Simulation summary

tetragonal PdMoO4 in No. 84 by HSE06 hybrid DFT => total magnetic moment per atom 0.00 μB/atom
monoclinic K2NiF5 in No. 14 by r²SCAN+U => total magnetic moment per atom 0.00 μB/atom
Hf(CN2)2 in Pnnm by r²SCAN+rVV10 => total magnetic moment per atom 0.00 μB/atom
LaLuCo4 in F-43m by r2SCAN meta-GGA (remark: the magnetic order is undecided) => total magnetic moment per atom 0.66 μB/atom